HfZrTiNi4As4 [Pm] by DFT-LDA (remark: doubtful: the average over energy may be far from the value at the Fermi level itself, and can even change the other way) → DOS near EF (about ±0.4 eV) 0.420 states/eV per atom
InGa5Te4S2 [Cm], sheet, 2 layers by PBEsol+D3(BJ) (remark: doubtful) → electron affinity 3.90 eV